formula & symmetry & case & method & remark & result \\
\hline
β-Si3N4 & P63/m & Se on N's site, 2c (on the threefold axis) N site, charge +1, no free-carrier scattering, averaged over directions & r2SCAN + T-matrix and Boltzmann transport & this method missed its lab check on dopants that give free carriers; the defect's scattering is probably a little low; this method makes the pure crystal's conductivity far too high & 300 K lattice thermal conductivity at a defect density of 1E17 cm-3 204 W m-1 K-1; phonon thermal conductivity at room temperature and a defect density of 1 × 10¹⁸ cm⁻³ 198 W m-1 K-1; phonon contribution to the thermal conductivity at room temperature with 1 × 10¹⁹ defects per cm³ 163 W m-1 K-1; lattice heat conductivity for 1 × 10²⁰ defects per cubic centimetre at room temperature 86.4 W m-1 K-1; phononic thermal conductivity at room temperature with 1 × 10²¹ defects per cubic centimetre 30.8 W m-1 K-1 \\
silicon & - & Tl_Si center, defects of charge -1 at 1 × 10²⁰ cm⁻³, no scattering by free electrons or holes & r2SCAN + T-matrix and Boltzmann transport & this method missed its lab check on dopants that give free carriers & average phonon-defect scattering rate at 1 THz due to the mass difference only 1.5 ns⁻¹; average phonon-defect scattering rate at 1.5 THz due to the mass difference only 14 ns⁻¹; average phonon-defect scattering rate at 2 THz due to the mass difference only 180 ns⁻¹; average phonon-defect scattering rate at 3 THz due to the mass difference only 140 ns⁻¹; average phonon-defect scattering rate at 4 THz due to the mass difference only 76 ns⁻¹; average phonon-defect scattering rate at 6 THz due to the mass difference only 75 ns⁻¹ \\
decomposition of surface-bound COH to surface-bound CO and hydrogen adatom on Mo(111) & - & - & RPBE//rev-vdW-DF2 & - & activation energy (Ea) relative to the adsorbed reactant state 0.41 eV \\
gaseous NClBr2 & - & name: dibromochloroamine & binary-encounter-Bethe (BEB) theory on Hartree-Fock orbitals with an ωB97M-V threshold & not checked against measurements & total electron-impact ionization cross section at 70 eV 12.3 Å²; total electron-impact ionization cross section at 100 eV 11.8 Å²; total electron-impact ionization cross section at 200 eV 9.08 Å²; total electron-impact ionization cross section at 500 eV 5.20 Å²; total electron-impact ionization cross section at 1000 eV 3.12 Å² \\
gaseous Al(NEt2)2⁺ & - & cation of: bis(diethylamido)aluminium & ωB97M-V//ωB97X-D3(BJ) & - & spin multiplicity of the ground state 1 \\
atomic Br adsorbed on bare C54-TiSi2(001) & - & adsorbate density 0.64 nm^-2 & optB88-vdW & not checked against measurements; the clean slab may have lower forms; the thin slab distorts; the surface is metastable, as it has a lower form; a bond of the surface opens & E_slab+ads − E_slab − E_ads,free -3.78 eV; binding energy relative to ½ Br2 (negative = more stable than ½ Br2) -2.57 eV \\
individual Sb atom on the (0001) surface of Co & - & - & RPBE & - & d(ad–Co), shortest, most stable site 2.55 Å; adsorption height at the most stable site, measured from the clean surface's topmost atom 2.09 Å; net atomic charge from Bader analysis at the most stable site 0.08 e; Hirshfeld spin moment (absolute value) of the adsorbed atom at its global-minimum adsorption site 0.13 Bohr magnetons; hcp−fcc hollow-site energy difference -0.009 eV \\
rock salt ZnO with Mg on 50% of the cation sites & - & stress-free, one quasi-random Zn24Mg24O48 cell & DFT-LDA & the same calculation in r2SCAN+rVV10 missed its lab check & E − Ewz -32.6 meV per formula unit \\
amorphous quaternary In-Ga-Zn-O oxide, In:Ga:Zn = 3:2:1 by atom count & - & - & DFT (r2SCAN) & a learned potential made the glass; sensitive to soft modes & ionic part of the static dielectric constant 10.2 \\
tetragonal BaNi2P4 & - & at the r2SCAN equilibrium geometry & LAK + Boltzmann transport with a constant mean free path & the same calculation in r2SCAN missed its lab check & ordinary RH at 295 K (H ∥ a, low-field limit, negative if electron-like) 5.15 ×10⁻¹⁰ m³/C; ordinary weak-field Hall coefficient at 295 K with the field along the c axis (negative for electron-like carriers) 4.39 ×10⁻¹⁰ m³/C; ordinary Hall effect (OHE) coefficient averaged over orientations at 295 K (weak field, negative for electrons) 4.89 ×10⁻¹⁰ m³/C \\
In2O3 in the amorphous state & - & O atom (bonded to 4 In; 3.79 Å from the defect) at an O vacancy (charge +2; the missing O was bonded to 3 In; nearest metals In at 2.5 Å, In at 2.7 Å, In at 2.8 Å, In at 2.9 Å and In at 3.6 Å) & DFT (r2SCAN) & such values missed their lab check; a learned potential made the glass & ¹⁷O QCC (C_Q) -2.52 MHz; electric-field-gradient (EFG) asymmetry η 0.51 \\
an interstitial O2 molecule in amorphous Ga-Zn oxide (Ga:Zn = 5:1) & - & at a site beside a void where it rests at charge 0 as a triplet O2 molecule, with O bonded to no metal, and O bonded to no metal & hybrid DFT (HSE06) & a learned potential made the glass; not checked against measurements, and a related check on crystals missed; one site in one model & effective correlation energy U 0.05 eV \\